Simulation summary

When BaZrIr (space group P4/nmm, tetragonal) is calculated with r2SCAN, the lattice constant a is 4.690 Å and the c is 7.712 Å.
We ran PBEsol on a neutral Te vacancy defect (next to 3 Cd and 3 Sn) in Cd4SnS3Te2 (space group Cm, monoclinic) (30-atom cell) and found that its DOS within ~0.4 eV of E_F is 0.181 states/eV per atom.
When a (10-10)-oriented surface of AuBi (space group P6_3/mmc, hexagonal) (7.9 Å film) is calculated with HSE06, the work function Φ is 3.9 eV.
We ran PBEsol on a neutral Ge antisite on the Ga site (5-fold site) in Ba2CuGa3Ge4 (space group P-4m2, tetragonal) (30-atom cell) and found that its DOS within ~0.4 eV of E_F is 0.334 states/eV per atom.
When a neutral native Ga interstitial in In2GaN3 (space group C222_1, orthorhombic) (24-atom cell, from the pure elements) is calculated with PBEsol, the formation energy E_f is 5.4 eV.
When the (100) surface of KAuO2 (space group Cmcm) (4.3 Å film) is calculated with r2SCAN, the ionization potential is 3.7 eV.
When a (001)-oriented surface of Ti6CoCu5 (space group C2/m, monoclinic) (6.3 Å film) is calculated with PBEsol, the surface energy σ is 2.0 J/m2.
We ran HSE06 on W2Cr4GeSi (space group P4/mmm, tetragonal) and found that its DOS within ~0.4 eV of E_F is 0.374 states/eV per atom, its spin polarization near the Fermi level is -19.44 % and its highest spin moment of any atom is 1.679 μ_B.
We ran WC on a (010)-oriented film of CaAuZn2 (about 10 Å thick (on the ordered crystal's own axes), with Li for the outermost Ca) and found that its work function Φ is 3.0 eV.
When a (100)-oriented surface of Hg2ZnS3 (space group Cmc2_1, orthorhombic) (6.0 Å film) is calculated with PBEsol, the surface energy σ is 0.3 J/m2.
We ran PBEsol on the (11-20) surface of BaAgZn2 (space group R-3m) (6.7 Å film) and found that its surface energy σ is 0.8 J/m2.
When ZrTiTe3 (space group P21/m) is calculated with PBEsol, the DOS within ~0.2 eV of E_F is 0.706 states/eV per atom.